DFT results

| formula | symmetry | system | method | remark | result |
|---|---|---|---|---|---|
| ordered CdS0.25Se0.25Te0.5 | R3m, no. 160 | - | Stillinger-Weber (force field) | - | isotropic shear modulus μ (Hill approximation) 25.10 GPa; E_VRH 64.15 GPa; elastic modulus C11 81.97 GPa; elastic modulus C12 31.09 GPa; elastic modulus C13 29.34 GPa; elastic modulus C33 90.27 GPa |
| Co5Pt2Cu | P3m1 | +1% biaxial strain in the (0001) plane | GGA-PBEsol | doubtful | energy relative to the unstrained structure 3.632 meV/atom |